First-principles data

gas-phase reaction GaCl2(O2CH) → GaHCl2 + CO2; ωB97M-V//PBE0-D3(BJ) (remark: not checked against measurements); activation enthalpy at 298 K (one step) 163.8 kJ/mol; Gibbs energy of activation at 298 K and 1 bar (one step) 162 kJ/mol; Gibbs energy of activation at 500 K and 1 bar (one step) 161 kJ/mol; Gibbs energy of activation at 700 K and 1 bar (one step) 160 kJ/mol
gas-phase reaction EtCpH → cyclo[C(CHCH3)CHCHCHCH] + H2, EtCpH: 1-ethylcyclopentadiene; ωB97M(2)//PBE0-D3(BJ) (remark: the same calculation in ωB97M-V missed its lab check on main-group barriers); activation enthalpy at 298 K (one step) 410.5 kJ/mol
gas-phase abstraction Ru(CH2CHCHCH2)(PhEt) + Cl → Ru(cyclo[C(CHCH3)CHCHCHCHCH])(CH2CHCHCH2) + HCl, PhEt: ethylbenzene; PW6B95-D3(BJ)//ωB97X-D3(BJ) (remark: the same calculation in ωB97M-V missed its lab check on activation energies); activation enthalpy at 298 K (from separated reactants, doublet path) -59.7 kJ/mol
gas-phase reaction Mo(Me-amd)3 + NH3 → Mo(NH2)(Me-amd)2 + HMe-amd, Me-amd: N,N'-dimethylacetamidinato; PBE0-D3(BJ) (remark: not checked against measurements; the saddle lies below the separated products; the reactants first form a complex; the barrier from the reactants' complex may be much higher); activation enthalpy at 298 K (one step, from separated reactants) -24.2 kJ/mol; activation entropy at 298 K and 1 bar (one step, from separated reactants) -178 J/(mol K)
reaction TaF5(g) + Si2Cl6(g) → Ta(SiCl3)F4(g) + SiCl3F(g); PW6B95-D3(BJ)//ωB97X-D3(BJ) (remark: not checked against measurements); activation enthalpy at 298 K (from separated reactants, singlet path) 106.8 kJ/mol
gas-phase reaction SnCl2 + HF → SnFCl + HCl; PBE0-D3(BJ) (remark: not checked against measurements; the saddle lies below the separated products; the reactants first form a complex; the barrier from the reactants' complex may be much higher); activation enthalpy at 298 K (one step, from separated reactants) -6.6 kJ/mol; activation entropy at 298 K and 1 bar (one step, from separated reactants) -133 J/(mol K)
gas-phase reaction RuI3 + NH3 → RuI2(NH2) + HI; r2SCAN-D4//PBE0-D3(BJ) (remark: not checked against measurements; the saddle lies below the separated products; the products need a change of spin; the barrier from the reactants' complex may be much higher); activation enthalpy at 298 K (one step, from separated reactants) 79.7 kJ/mol
bimolecular gas-phase exchange SiF4 + AlH3 → SiHF3 + AlH2F; CCSD(T)//ωB97X-D3(BJ) (remark: not checked against measurements); activation enthalpy at 298 K (from separated reactants, singlet path) -1.3 kJ/mol
gas-phase reaction SiH3(OSiMe3) → SiH2 + SiMe3(OH); ωB97M-V//PBE0-D3(BJ) (remark: not checked against measurements); activation enthalpy at 298 K (one step) 330.8 kJ/mol; Gibbs energy of activation at 298 K and 1 bar (one step) 331 kJ/mol; Gibbs energy of activation at 500 K and 1 bar (one step) 331 kJ/mol; Gibbs energy of activation at 700 K and 1 bar (one step) 329 kJ/mol
the gas-phase reaction Pb(OiPr)2 → Pb(OH)(OiPr) + propene; PBE0-D3(BJ) (remark: not checked against measurements); activation enthalpy at 298 K (one step) 242.7 kJ/mol; activation entropy at 298 K and 1 bar (one step) 0 J/(mol K)
gas-phase reaction InCl2(NEt2) → InHCl2 + EtN=CHMe; ωB97M-V//PBE0-D3(BJ) (remark: not checked against measurements); activation enthalpy at 298 K (one step) 140.4 kJ/mol; Gibbs energy of activation at 298 K and 1 bar (one step) 145 kJ/mol; Gibbs energy of activation at 500 K and 1 bar (one step) 147 kJ/mol; Gibbs energy of activation at 700 K and 1 bar (one step) 148 kJ/mol
the gas-phase reaction ZnMe(iBu) → ZnHMe + Me2C=CH2; ωB97M(2)//PBE0-D3(BJ) (remark: not checked against measurements); activation enthalpy at 298 K (one step) 178.1 kJ/mol